Calculated properties

1. MoNi [Pmma]: optB88-vdW calculated band gap 0.00 eV
2. Ti3Mo2WB6 [C2]: HSE DOS within ~0.4 eV of EF 0.168 states/eV per atom
3. CaSnO3 [C2/m]: r2SCAN+rVV10 (remark: without LO-TO splitting) highest Γ-point phonon frequency 714 cm-1
4. ThSi2-type YSi2 [I4_1/amd], -1.5% uniaxial strain along [100]: MVS calculated band gap 0.00 eV [lab value: unstrained YSi2 (phase not stated): band gap = 0 eV (metallic, no gap)]